DFT results

hybrid DFT (HSE06) gives InScAl2N4 (P3m1, #156) (using the InGaAl2N4 cell parameters) a theoretical direct band gap of 2.852 eV.
DFT (r2SCAN) gives MnCoLi2 (P4/mmm, #123) a D(E) averaged from about 0.2 eV below to about 0.2 eV above E_F of 0.518 states/eV per atom, an average Fermi velocity of 3.827 10⁵ m/s, a spin polarisation near the Fermi level of -41.61 % and a highest spin moment of any atom of 3.860 μB.
DFT (r2SCAN) gives Sn3GeTe4 (P2/c, #13) a lattice parameter a of 7.708 angstrom, a unit cell dimension b of 8.987 angstrom, a unit-cell parameter c of 7.683 angstrom, a crystal density of 6.221 g/cm3, an average nearest-neighbor distance of 2.994 angstrom and an angle between the a and c axes of the conventional cell of 109.6 deg.
DFT (r2SCAN) gives FeCo6Pd (Pmm2, #25) a D(E) averaged from about 0.2 eV below to about 0.2 eV above E_F of 0.822 states/eV per atom, a spin polarisation near the Fermi level of -68.37 % and a highest spin moment of any atom of 2.931 μB.